DFT results

[Ni(C₆H₅O)(H₂O)₅]⁺(aq), octahedral, triplet, ligand bound by 1 phenolic O; ligand, in any protonation state: phenolate | B3LYP-D4/C-PCM with 12 explicit outer waters | mean bond length from Ni to the ligand's phenolic O 2.081 Å | average Ni–OH₂ bond length 2.105 Å | number of H-bonds donated to outer-shell waters 8 | H-bond count with outer waters (solute as acceptor) 5